When Ge at the As position (GeAs) in tetragonal ZnAg₂AsS₄ in I-4 (1 out of 4) is calculated with HSE06 hybrid DFT (remark: doubtful: it includes the strain energy of another functional's geometry), the substitutional energy is -2.35 eV.
We ran GGA-PBEsol on the (100) surface of Cs2PbBr4 in C2/m (12.5 Å film) and found that its calculated lowest direct bandgap is 3.151 eV.
When tetragonal PdHo₂BaO₅ in P4/mbm is calculated with HISS, the largest atomic spin magnetic moment is 3.947 μB.
We ran r2SCAN+D3(BJ) on neutral Pt on the Pd site (PtPd) in hexagonal Pd₃Pt₃Ti₂ in P6₃/mmc (48-atom supercell, elemental reference states) and found that its formation enthalpy is -0.26 eV.
When a neutral vacancy on the Sb sublattice (VSb) (next to 1 Al and 3 In) in rhombohedral ordered In₀.₅Al₀.₅Sb in R3m (simulation box of 32 atoms) is calculated with r2SCAN meta-GGA, the mean radial shift ⟨Δr⟩ of the defect's first neighbours (negative if inward) is -0.229 Å and the maximum atomic displacement in the host lattice is 0.379 Å.
We ran HSE06 hybrid DFT on the (10-10) trigonal Nb₆CN₂ surface in P-31m (t_film = 13.8 Å) and found that its calculated energy band gap is 0.00 eV.
When tetragonal SnScBa in P4/nmm is calculated with GGA-PBEsol (remark: without LO-TO splitting), the ω_max(Γ) is 207 1/cm.
We ran GGA-PBEsol on Fe substituting for Ir (next to 10 Ir and 2 Mn) in MnIr8 in I4/mmm (1 in 24) and found that its substitutional energy is 0.16 eV.